Computed values

Calculations on Mg₃O₆W (P2₁/c) with r2SCAN yield an electron density of states mass of 2.5 m_e, an effective density of conduction states at 300 K of 9.8e+19 per cm³, a distance to the next conduction band of 0.20 eV, a hole mass of 3.7 m_e, a hole density of states mass of 5.6 m_e and an effective density of valence states at 300 K of 3.3e+20 per cm³.

With r2SCAN+rVV10, we obtain for Li₂NpTe₃ (C2/m) an electron density of states mass of 8.0 m_e, an effective density of conduction states at 300 K of 5.7e+20 per cm³, a distance to the next conduction band of its spin of 0.01 eV, a hole mass of 1.4 m_e, a hole density of states mass of 2.5 m_e and an effective density of valence states at 300 K of 9.8e+19 per cm³.

With r2SCAN, we obtain for KPtIO6 (P312) an electron density of states mass of 7.0 m_e, an effective density of conduction states at 300 K of 4.6e+20 per cm³, a distance to the next conduction band of 0.54 eV, a hole mass of 12 m_e, a hole density of states mass of 24 m_e and an effective density of valence states at 300 K of 3e+21 per cm³.

With r2SCAN+rVV10, we obtain for BaFrS₄Sb (P2₁/m) an electron density of states mass of 0.79 m_e, an effective density of conduction states at 300 K of 1.8e+19 per cm³, a distance to the next conduction band of 0.18 eV, a hole mass of 0.99 m_e, a hole density of states mass of 3.5 m_e and an effective density of valence states at 300 K of 1.7e+20 per cm³.

With r2SCAN+rVV10, we obtain for F₂O₆P₂Pa (P3̄m1) an electron density of states mass of 9.6 m_e, an effective density of conduction states at 300 K of 7.5e+20 per cm³, a distance to the next conduction band of its spin of 0.00 eV, a distance to the conduction bottom of the other spin of 0.31 eV, a hole density of states mass of 21 m_e and an effective density of valence states at 300 K of 2.4e+21 per cm³.

With r2SCAN, we obtain for AgNpO₆Ti (P3̄1c) an electron density of states mass of 16 m_e, an effective density of conduction states at 300 K of 1.7e+21 per cm³, a distance to the next conduction band of 0.00 eV, a hole mass of 2.7 m_e, a hole density of states mass of 6.4 m_e and an effective density of valence states at 300 K of 4.1e+20 per cm³.

Calculations on C₁₁H₉F₂N₃O₂ (P2₁) with r2SCAN+rVV10 yield an electron density of states mass of 31 m_e, an effective density of conduction states at 300 K of 4.3e+21 per cm³, a distance to the next conduction band of 0.00 eV, a hole mass of 15 m_e, a hole density of states mass of 20 m_e and an effective density of valence states at 300 K of 2.2e+21 per cm³.

Calculations on BrCl₅Sr₃ (C2/m) with r2SCAN+rVV10 yield an electron density of states mass of 0.45 m_e, an effective density of conduction states at 300 K of 7.6e+18 per cm³, a distance to the next conduction band of 0.45 eV, a hole mass of 4.8 m_e, a hole density of states mass of 3.9 m_e and an effective density of valence states at 300 K of 2e+20 per cm³.

With r2SCAN, we obtain for IrLiO₆Sr₃ (C2/c) an electron density of states mass of 11 m_e, an effective density of conduction states at 300 K of 9e+20 per cm³, a distance to the next conduction band of its spin of 0.00 eV, a hole mass of 13 m_e, a hole density of states mass of 15 m_e and an effective density of valence states at 300 K of 1.4e+21 per cm³.

With r2SCAN, we obtain for CaC2O4 (Pmna) an electron density of states mass of 7.1 m_e, an effective density of conduction states at 300 K of 4.8e+20 per cm³, a distance to the next conduction band of 0.00 eV, a hole mass of 14 m_e, a hole density of states mass of 10 m_e and an effective density of valence states at 300 K of 8.5e+20 per cm³.

With r2SCAN, we obtain for alpha-As₂Cu₂O₇ an electron density of states mass of 8.1 m_e, an effective density of conduction states at 300 K of 5.7e+20 per cm³, a distance to the next conduction band of its spin of 0.00 eV, a hole mass of 5.3 m_e, a hole density of states mass of 7.5 m_e and an effective density of valence states at 300 K of 5.2e+20 per cm³.

Calculations on AlInMgS₄ (Imma) with r2SCAN yield an electron density of states mass of 0.33 m_e, an effective density of conduction states at 300 K of 4.8e+18 per cm³, a distance to the next conduction band of 0.21 eV, a hole mass of 0.97 m_e, a hole density of states mass of 1.2 m_e and an effective density of valence states at 300 K of 3.4e+19 per cm³.

Calculations on BiBr₅Mn (C2/c) with r2SCAN+U+rVV10 yield an electron density of states mass of 3.6 m_e, an effective density of conduction states at 300 K of 1.7e+20 per cm³, a distance to the next conduction band of its spin of 0.87 eV, a hole mass of 0.86 m_e, a hole density of states mass of 1.6 m_e and an effective density of valence states at 300 K of 5e+19 per cm³.

Calculations on C₂HCuN₄O₂ (P2₁2₁2₁) with r2SCAN+rVV10 yield an electron density of states mass of 10 m_e, an effective density of conduction states at 300 K of 8.4e+20 per cm³, a distance to the next conduction band of 0.00 eV, a hole mass of 6.9 m_e, a hole density of states mass of 9.9 m_e and an effective density of valence states at 300 K of 7.8e+20 per cm³.

Calculations on C₁₂H₁₇ClFNO (P2₁) with r2SCAN+rVV10 yield an electron density of states mass of 6.7 m_e, an effective density of conduction states at 300 K of 4.3e+20 per cm³, a distance to the next conduction band of 0.40 eV, a hole mass of 26 m_e, a hole density of states mass of 13 m_e and an effective density of valence states at 300 K of 1.2e+21 per cm³.

With r2SCAN, we obtain for Ba₄CdO₁₂Ru₃ (C2/m) an electron density of states mass of 7.4 m_e, an effective density of conduction states at 300 K of 5.1e+20 per cm³, a distance to the next conduction band of its spin of 0.04 eV, a distance to the conduction bottom of the other spin of 0.29 eV, a hole mass of 10 m_e and a hole density of states mass of 11 m_e.